{"formula": "ZrO2:Ce in the polar orthorhombic phase at 12.5% cation substitution, the dopants filling adjacent (010) cation planes in turn", "case": "supercell of Zr28Ce4O64, σ_ij = 0 for all components", "xc": "r2SCAN+rVV10", "effective number of nearest neighbors of Ce": 6.9, "average bond length of Ce [Å]": 2.280, "effective number of nearest neighbors of Zr": 6.7, "average bond length of Zr [Å]": 2.149, "effective number of nearest neighbors of O": 3.4, "average bond length of O [Å]": 2.161}